First-principles data

Q: What does r2SCAN+rVV10 give for PdHg(110) [P4/mmm] covered by In(101) [I4/mmm]?
A: The interfacial work of separation is 1.67 J/m^2, the shortest distance across the interface is 2.76 angstrom and the work function difference (In minus PdHg) is -0.509 eV.

Task: estimate the r2SCAN+rVV10 result for VFeSb(110) [F4̄3m] covered by Nb₂Se(100) [C2/m].
Answer: shortest distance across the interface 2.35 angstrom and interface dipole potential step ΔV -0.0695 eV

Q: What does r2SCAN+rVV10 give for Tl(0001) on La2SiO5(100) (X1 oxyorthosilicate structure)?
A: The interfacial spacing d is 2.76 angstrom.

Q: What does r2SCAN+rVV10 give for PrPt₂(100) [Fd3̄m] covered by HfN(100) [Fm3̄m]?
A: The interfacial work of separation is 2.79 J/m^2, the shortest distance across the interface is 2.53 angstrom and the work function difference (HfN minus PrPt₂) is -1.64 eV.

Task: estimate the r2SCAN+rVV10 result for CuInSe₂(110) [I4̄2d] covered by K₂PtCl₆(110) [Fm3̄m].
Answer: interfacial work of separation 0.164 J/m^2, shortest distance across the interface 2.42 angstrom and interface dipole potential step ΔV 0.213 eV

Task: estimate the HSE06 with r2SCAN's spin-orbit shift result for a vertical Mg(OH)₂/MoS₂ heterostructure of monolayers.
Answer: calculated energy gap of MoS₂ 2.07 eV and calculated energy gap of Mg(OH)₂ 4.69 eV

Task: estimate the a dielectric-dependent hybrid + SOC result for a BaZrO₃/Sr₀.₅Ba₀.₅ZrO₃ heterostructure, pseudomorphic on LaLuO₃(001).
Answer: hole barrier from BaZrO3 into Sr0.5Ba0.5ZrO3 0.0704 eV, calculated energy gap of BaZrO₃ 5.21 eV and calculated energy gap of Sr0.5Ba0.5ZrO3 5.49 eV

Task: estimate the r2SCAN+rVV10 with HSE06 band edges result for Pm-3m BaZrO3(100) on Pm-3m KHgF3(100).
Answer: hole barrier from BaZrO₃ into KHgF₃ 0.303 eV and electron barrier from KHgF₃ into BaZrO₃ 2.81 eV

Task: estimate the r2SCAN+rVV10 with HSE06 band edges result for Mo(110) [Im3̄m]/Si(110) [Fd3̄m] (remark: this method failed a lab check: a barrier's change between two metals on one substrate).
Answer: n-SBH 0.429 eV and p-SBH 0.687 eV
Experimentally, Mo on Si has a Schottky barrier for electrons of 0.68 eV (n-type, typical value) and a Schottky barrier for holes of 0.42 eV (300 K, p-type, approximate).

Task: estimate the r2SCAN+rVV10 result for Ga₂AsP(001) [P4̄m2] [zincblende (100)] covered by NaCl(100) [Fm3̄m].
Answer: interfacial work of separation 0.456 J/m^2, shortest distance across the interface 2.91 angstrom and interface dipole potential step ΔV -1.19 eV

Q: What does r2SCAN+rVV10 give for I41/a SrWO4(112) on R-3m KLuS2(0001)?
A: The interfacial work of separation is 0.228 J/m^2, the shortest distance across the interface is 2.74 angstrom and the interface dipole potential step ΔV is 1.06 eV.

Q: What does r2SCAN+rVV10 with HSE06 band edges give for a CuAlO₂(112̄0) [R3̄m]/TiS₃(001) [P2₁/m] stack, lattice match 2?
A: The hole barrier from CuAlO₂ into TiS₃ is -0.0929 eV and the electron barrier from TiS₃ into CuAlO₂ is 2.32 eV.